Calculated properties

Calculations on La₄N₂Te₃ in C2/m with r2SCAN+rVV10 yield a bulk modulus of 48 GPa.
Calculations on VCs₂H₄F₁₀ in P2₁/c with r2SCAN+U yield a field gradient Vzz (Cs) of 2.88 ×10²¹ V/m², a field gradient's asymmetry (Cs) of 0.64, a quadrupole coupling size (Cs) of 0.239 MHz, a highest NQR line (Cs) of 0.049 MHz, a field gradient Vzz (V) of 7.32 ×10²¹ V/m² and a field gradient's asymmetry (V) of 0.13.
With r2SCAN, we obtain for Fe₃Ti₂Ge in P6₃/mmc an energy of formation of -0.38 eV/atom.
With r2SCAN+rVV10, we obtain for SnAuTe₃ in P1̄ a permittivity at 633 nm (ε1) of 9.8 and a permittivity at 633 nm (ε2) of 13.
With r2SCAN+rVV10, we obtain for SnSrTl₂Cl₆ in R3 a mean Bader charge (Tl) of 0.76 e, a mean Bader charge (Sr) of 1.62 e, a mean Bader charge (Sn) of 1.36 e and a mean Bader charge (Cl) of -0.75 e.
With r2SCAN+U, we obtain for MnCoAc₂O₆ in Fm3̄m an energy of formation of -2.85 eV/atom.
Calculations on MnRuIrGe in F-43m with r2SCAN yield a volume of 13.7 Å³/atom.
Calculations on AgLaO₃ in Pbcm with r2SCAN yield a gap slope with pressure of 10.5 meV/GPa, a calculated gap slope with log volume of -1.14 eV, a calculated least direct gap slope with log volume of -1.14 eV and a hydrostatic bulk modulus of 109 GPa.